{"compound": "Mg4RhAu2Ag", "space_group": "R-3m", "method": "r2SCAN meta-GGA", "E_f [eV/atom]": -0.5}
{"compound": "tetragonal Mg5Sc4", "space_group": "#139", "method": "r2SCAN meta-GGA", "E_f [eV/atom]": 0.0}